monoclinic CoCr2Se4 (C2/m), (110) facet, film 3.4 angstroms in thickness | r²SCAN+rVV10 | DOS near E_F (about ±0.2 eV) 0.284 states/eV per atom | DOS spin polarization near E_F 99.99 % | largest on-site spin moment 3.055 μB
tetragonal SrPdZnGa2 (I-4m2), (100) facet, film 4.4 angstroms in thickness | hybrid DFT (HSE06) | DOS near E_F (about ±0.2 eV) 0.475 states/eV per atom
monoclinic Pt5Al (C2/m), (110) facet, film 10.9 angstroms in thickness | DFT (LDA) | DOS near E_F (about ±0.2 eV) 1.008 states/eV per atom
tetragonal Pt3Ga (I4/mcm), (101) facet, film 11.2 angstroms in thickness | TM | DOS near E_F (about ±0.2 eV) 0.638 states/eV per atom
Sr2CoPtO6, slab model of the (100) surface, approximately 8 Å thick, with Se on the outermost O sites | DFT (r2SCAN) | DOS near E_F (about ±0.2 eV) 0.287 states/eV per atom | DOS spin polarization near E_F -42.07 % | largest on-site spin moment 2.639 μB
V5GaGe2 (I4/mcm), (101) surface, 4.3 Å film | hybrid DFT (HSE06) | DOS near E_F (about ±0.2 eV) 0.660 states/eV per atom
orthorhombic Rh2B (Pnma), (010) facet, film 3.8 angstroms in thickness | SG4 | DOS near E_F (about ±0.2 eV) 1.466 states/eV per atom
orthorhombic VSe2 (Cmce), two-dimensional crystal, layer count 4 | v2-sregTM | DOS near E_F (about ±0.2 eV) 0.157 states/eV per atom | DOS spin polarization near E_F -48.18 % | largest on-site spin moment 1.031 μB